DFT results

compound  space group  functional  mixing enthalpy with respect to Fm3̄m Na₂O and Fm3̄m Na₂S [meV atom⁻¹]
Na8SO3  Pm-3m  r²SCAN+rVV10  69.79
Na₈S₃O  Pm3̄m  r²SCAN+rVV10  51.49